DFT results

- LuZrW$_3$C$_5$ [Pmn2$_1$, no. 31]: r²SCAN enthalpy of formation -0.36 eV atom⁻¹
- W$_2$Se$_3$S [P6$_3$/mmc, no. 194]: HSE06 enthalpy of formation -0.70 eV atom⁻¹
- Pt3Ag2Au4 [Cm], (001) surface: PET-MAD adsorption energy of intact H$_2$O from a machine-learned potential, with geometries optimized by the same potential -0.24 eV
- Y8WMo7O24 [P1], gap: HSE06, wavelength: 589, thickness: 500: r2SCAN+U with independent particles and HSE06's gap spread of the absorption onset energy E$_{onset}$ between polarisations 0.18 eV, absorption coefficient at 589 nm 0.00 per μm, maximum theoretical power conversion efficiency (PCE) of a solar absorber layer 500 nm thick 11.1 %, ion-clamped dielectric constant within the independent-particle approximation (IPA) 5.27